Simulation summary

crystal & space group & case & experiment & theory & result \\
\hline
RhSnS (010) surface & P2_1/c, monoclinic & - & - & r2SCAN+rVV10 & surface energy 1.35 J/m2 \\
Sc4Al4O11 & P1, triclinic & - & - & r2SCAN+rVV10 & magnetic moment 0.00 μB/atom \\
L-Mg2NF & - & - & - & AMSET without the carriers' screening of phonons (r2SCAN's bands fitted to HSE06's, with spin-orbit coupling) & mobility of holes at 900 K by AMSET 1 cm²/(V s); peak power factor with holes at 900 K by AMSET 4.0 μW/(cm K²); Seebeck coefficient with 10¹⁹ holes per cm³ at 900 K by AMSET 574 μV/K; peak figure of merit with holes at 900 K for an assumed lattice 0.33; mobility of holes at 900 K by AMSET along the second-best axis 0.0 cm²/(V s); rate at which polar phonons scatter holes in the pure crystal at 900 K 930.5 per ps \\
Na4Fe(P3O9)2·4H2O & P-1, triclinic & - & - & r2SCAN+U & calculated band gap 3.60 eV \\
LuMoO4 & C2/c, monoclinic & - & - & DFT-r2SCAN & formation energy -2.89 eV/atom \\
Y3Te2S & P-3m1, trigonal & - & - & vdW-DF-cx & formation energy -1.63 eV/atom \\
Ag3Bi7S12 & C2/m & - & - & a fit to the RPA's screening (on r2SCAN's bands) & inverse range of the screening 1.23 Å⁻¹ \\
RhTiSbO6 & P312, trigonal & - & - & Boltzmann equation in r2SCAN & share of the lattice thermal conductivity that is tunnelling between modes at 300 K by the Boltzmann equation in r2SCAN 0.73 %; ratio of the best direction's lattice thermal conductivity to the worst's at 300 K by the Boltzmann equation in r2SCAN 1.40; lattice thermal conductivity in its worst direction at 300 K by the Boltzmann equation in r2SCAN 25.08 W/(m K); mean width of the phonons, as a share of their frequency, at 300 K by the Boltzmann equation in r2SCAN 0.82 %; mean lattice thermal conductivity in r2SCAN at 300 K 28.42 W/(m K) \\
Ag2BeGeSe4 & I-4 & - & - & r2SCAN+rVV10 & density 5.62 g/cm³; energy above competing phases 12 meV/atom; cohesive energy 3.53 eV/atom \\
Lu(SeO3)Cl & Pnma, orthorhombic & - & - & a fit to the RPA's screening (on r2SCAN's bands) & inverse range of the screening 1.33 Å⁻¹ \\
Cd2AsI & Pna2_1, orthorhombic & - & - & DFT-HSE06 & calculated least direct gap 1.52 eV \\
chalcopyrite copper aluminum ditelluride & - & temperature: 600, bands: hse06, doping: 19 & - & Boltzmann transport at a constant relaxation time (r2SCAN's bands fitted to HSE06's, with spin-orbit coupling) & Seebeck coefficient with 10¹⁹ holes per cm³ at 600 K from the bands alone 361 μV/K; conductivity mass with 10¹⁹ holes per cm³ at 600 K 0.54 mₑ; complexity factor with 10¹⁹ holes per cm³ at 600 K 1.9; peak power factor with holes at 600 K for 10 fs 18.8 μW/(cm K²); peak power factor with holes at 600 K for 10 fs along the best axis 19.1 μW/(cm K²); ratio of the best axis's peak power factor with holes at 600 K to the worst axis's at that doping 1.0 \\
MgHg3Se4 & P-43m, cubic & - & - & r2SCAN+rVV10 & density 6.93 g/cm³; energy above competing phases 37 meV/atom; cohesive energy 2.38 eV/atom \\
Zr3SiN & Cmcm & - & - & phonons alone in r2SCAN, at 300 K & mean free path of electrons at 300 K in r2SCAN, with any correction for spin-orbit coupling 6.1 nm; phonon-limited resistivity at 300 K 32.08 μΩ cm \\
Mg2ScO3 & Immm, orthorhombic & - & - & DFT-r2SCAN & density 3.89 g/cm³; energy above competing phases 222 meV/atom; cohesive energy 5.53 eV/atom; states at Fermi level 0.18 per eV per atom \\
TiGeO4 & Cmmm, orthorhombic & - & - & DFT-r2SCAN & density 5.17 g/cm³; energy above competing phases 15 meV/atom; cohesive energy 5.88 eV/atom \\
Ba3Ga3N5 & C2/c, monoclinic & - & - & DFT-HSE06 & calculated least direct gap 2.65 eV; calculated band gap with spin-orbit coupling 2.60 eV \\
Y11Ni4Al9 & Cmmm & - & - & DFT-r2SCAN & resistivity at 300 K 55.5 μΩ cm \\
full-Heusler Pd2HfIn (331) surface & - & - & - & DFT-r2SCAN & work function 4.39 eV \\
monoclinic lanthanum niobate (010) surface & - & - & - & DFT-r2SCAN & surface energy 0.70 J/m2 \\
CoGe2 (cobalt digermanide) & Fm-3m, cubic & - & CoGe2 (face-centered orthorhombic): density = 7.5 g/cm³ & DFT-r2SCAN & density 7.72 g/cm³; energy above competing phases 62 meV/atom; cohesive energy 4.17 eV/atom; states at Fermi level 0.42 per eV per atom \\
YSnGe & Cmcm, orthorhombic & - & - & r2SCAN+rVV10 & volume 23.5 Å³/atom \\
KNbWO6 & Ima2, orthorhombic & - & - & G0W0@r2SCAN, before the exciton & calculated band gap by G0W0, before the exciton 4.93 eV \\
In3Se2 & R-3m, rhombohedral & - & - & r2SCAN+rVV10 & volume 26.4 Å³/atom \\